First-principles data

compound	space group	case	theory	remark	result
trigonal Ga2AlAsSb2	P3m1	+1.5% (0001) biaxial strain	LDA	-	atomic volume 26.7 Å3/atom
Mg2Ti3O8	P63mc	-1.5% uniaxial strain along [0001]	rigid-ion Morse (force field)	-	atomic volume 11.1 Å3/atom
L12 Ag3In	-	+1.6% (111) biaxial strain	PET-OMAD-S (machine-learned potential)	without LO-TO splitting	highest phonon wavenumber at q = 0 (without LO–TO splitting) 154 cm^-1
cubic KCuH3	Pm-3m	-	PBE	doubtful	density of states N(E) averaged over approximately E_F ± 0.2 eV 0.147 states/eV per atom